Simulation summary

Q: What does r2SCAN give for InAs3O9 [Cc]?
A: The conduction-band density-of-states effective mass is 0.48 m₀, the conduction band effective density of states N_c at 300 K is 8.3e+18 cm^-3, the splitting between the lowest and second-lowest conduction bands is 1.73 eV, the effective mass of a hole (m*_h) is 4.2 m₀, the m_dh* is 4.0 m₀ and the effective density of states in the valence band at 300 K is 2e+20 cm^-3.

Q: What does r2SCAN give for TaW₅Mo₃ [P1̄]?
A: The product of resistivity and electron mean free path along the least favourable axis is 11.6 ×10⁻¹⁶ Ω m².

Q: What does r2SCAN+rVV10 give for Pr₅CuBi₃ [P6₃/mcm]?
A: The absolute local spin moment on Pr with SOC included and 4f moments omitted is 0.11 Bohr magnetons and the total m_s (with SOC, excl. 4f) is 1.10 μB per formula unit.

Q: What does r2SCAN+rVV10 shifted to the HSE06 gap give for ordered LaI₂.₅Cl₀.₅ [Pm]?
A: The refractive index at 589 nm nearly normal to the bc plane is 2.26, the refractive index at 589 nm at 3° to the c axis is 2.33 and the refractive index at 589 nm for light polarized along b is 2.35.

Task: estimate the r2SCAN result for ZrNiGa [P6̄2m].
Answer: elastic stiffness constant C11 261 GPa, elastic stiffness constant C12 79.6 GPa, elastic stiffness constant C13 121 GPa, elastic stiffness constant C33 217 GPa and elastic stiffness constant C44 103 GPa

Task: estimate the r2SCAN result for Ti₂MoRu [P4/mmm].
Answer: average volume per atom 15 Å^3/atom

Task: estimate the r2SCAN result for RbCr₅S₈ [C2/m].
Answer: ⟨V_Bader⟩(Rb) 26.3 Å³, ⟨V_Bader⟩(Cr) 9.6 Å³ and ⟨V_Bader⟩(S) 23.9 Å³

Q: What does r2SCAN give for TiNiP [P6̄2m]?
A: The magnetic Curie temperature is 92 K, the mean-field critical temperature is 109 K, the Weiss temperature θ_W is 109 K and the magnon energy bandwidth is 183 meV.

Q: What does r2SCAN give for MgNi₆Sn [P6̄m2]?
A: The ⟨V_Bader⟩(Mg) is 5.0 Å³, the ⟨V_Bader⟩(Ni) is 13.0 Å³ and the ⟨V_Bader⟩(Sn) is 15.2 Å³.

Task: estimate the HSE06 result for Rb2SmTmO4 [P2/m] (remark: 4f levels left out).
Answer: calculated min. direct gap 4.95 eV

Q: What does r2SCAN+rVV10 give for K₂CeBr₄F₂ [C2/m]?
A: The closest Ce–F contact distance is 2.09 Å, the closest K–F contact distance is 2.74 Å and the closest Ce–Br contact distance is 2.82 Å.

Task: estimate the r2SCAN result for Ni₈SiB₂ [C2/m].
Answer: zz component of the Si electric-field-gradient tensor in its principal axis system 2.70 ×10²¹ V/m², electric field gradient asymmetry η at the silicon nucleus 0.56, zz component of the B electric-field-gradient tensor in its principal axis system 0.39 ×10²¹ V/m², electric field gradient asymmetry η at the boron nucleus 0.38, magnitude of C_Q(B) 0.379 MHz and highest B NQR frequency 0.194 MHz

Task: estimate the r2SCAN+rVV10 result for In₃AsTeSe₂ [Cm].
Answer: zz component of the As electric-field-gradient tensor in its principal axis system 2.50 ×10²¹ V/m², electric field gradient asymmetry η at the arsenic nucleus 0.58, magnitude of C_Q(As) 18.8 MHz, highest As NQR frequency 9.91 MHz, zz component of the Te electric-field-gradient tensor in its principal axis system -16.3 ×10²¹ V/m² and electric field gradient asymmetry η at the tellurium nucleus 0.11

Q: What does r2SCAN give for In₁₂GaBi₃ [P4/mmm]?
A: The optical absorption per unit volume of a small spherical particle in water between 400 and 700 nm is 6.4 μm²/μm³ and the optical absorption per unit volume of a small spherical particle in water between 700 and 1350 nm is 1.4 μm²/μm³.

Task: estimate the r2SCAN+U result for Cs₂CoF₄ [I4/mmm].
Answer: formation energy -2.7 eV/atom

Task: estimate the r2SCAN result for Fe₂CoPt₅ [Pbam].
Answer: calculated band gap 0.0 eV

Q: What does r2SCAN give for La₂Cu₃ZnGa₄ [P4̄m2]?
A: The spectral width of the indefinite-permittivity range is 0.00 eV and the mean interband ε″ (800–2500 nm) is 30.

Q: What does r2SCAN+rVV10 give for Sn₂(BF₄)F₃ [Pnma]?
A: The shear modulus G is 6.0 GPa, the Young's modulus is 16.5 GPa, the Poisson's ratio (μ) is 0.37, the crystallographic density D_x is 4.15 g cm⁻³, the bulk modulus −V(∂P/∂V) is 19.2 GPa and the universal elastic anisotropy index is 4.2.

Task: estimate the r2SCAN+U result for Pu2I5 [C2/c].
Answer: magnitude of m_s(Pu) with SOC 5.17 Bohr magnetons and net spin moment μ_S from a spin-orbit calculation 10.73 μB per formula unit

Q: What does r2SCAN + SOC give for Ca₄CdO₅ [I4/m]?
A: The valence-band spin splitting Δ_v is 0.00 meV, the valence-band spin-splitting constant is 0.00 eV Å, the conduction-electron spin splitting is 0.00 meV and the spin-splitting coefficient α for conduction electrons is 0.00 eV Å.

Q: What does r2SCAN give for Mg₃Pt₂Ag [Cmmm]?
A: The formation energy is -0.7 eV/atom.

Q: What does r2SCAN+rVV10 give for LaGaTe₂ [P2₁/m]?
A: The shear modulus G is 32.9 GPa, the Young's modulus is 81.2 GPa, the Poisson's ratio (μ) is 0.23, the crystallographic density D_x is 6.56 g cm⁻³, the bulk modulus −V(∂P/∂V) is 50.2 GPa and the universal elastic anisotropy index is 0.53.

Q: What does r2SCAN+rVV10 give for KY2CuBr8 [P-1]?
A: The hole mass 20° off the (010) normal is 4.4 m₀ and the hole effective mass at 19 degrees from the crystallographic a direction is 32 m₀.

Q: What does r2SCAN + SOC give for CoRu₃Al₄ [I4/mmm]?
A: The magnetic anisotropy constant K is 0.052 MJ/m³ and the magnetic anisotropy ΔE is 0.034 meV per magnetic atom.

Task: estimate the r2SCAN result for MoFeB2 [Amm2].
Answer: ε_2 at 3 eV excluding the intraband (Drude) term 15 and ε_2 at 5 eV excluding the intraband (Drude) term 13

Task: estimate the HSE06 result for Rb₂Pu₂SnSe₆ [C2/m].
Answer: calculated min. direct gap 0.99 eV

Task: estimate the r2SCAN+rVV10 result for Cs₂CuMnS₄ [Fddd].
Answer: effective density of states in the valence band at 300 K 1.1e+20 cm^-3, VB1–VB2 splitting in the spin channel of the VBM 0.00 eV and absolute energy difference between the majority- and minority-spin VBMs 0.18 eV

Task: estimate the r2SCAN+rVV10 result for C₁₁H₁₁AgN₂O₃S [P1̄].
Answer: elastic stiffness constant C45 0.3 GPa, elastic stiffness constant C46 2.2 GPa and elastic stiffness constant C56 5.1 GPa

Q: What does r2SCAN give for Eu₂Sn₃O₈ [C2/m]?
A: The magnetic moment per atom is 0.0 μ_B/atom.

Task: estimate the r2SCAN result for Sc₂WRu₃ [P3̄m1].
Answer: product of resistivity and electron mean free path along the least favourable axis 21.7 ×10⁻¹⁶ Ω m²

Q: What does r2SCAN give for La₆Mg₂₃Ge [Fm3̄m]?
A: The PDOS(E_F) of lanthanum 5d orbitals per eV per atom of La is 1.39, the PDOS(E_F) of lanthanum 4f orbitals per eV per atom of La is 0.097, the PDOS(E_F) of germanium 4s orbitals per eV per atom of Ge is 0.011 and the PDOS(E_F) of germanium 4p orbitals per eV per atom of Ge is 0.15.

Q: What does r2SCAN+rVV10 give for Ca6YTe8 [Fm-3m]?
A: The bulk modulus B_0 is 36 GPa.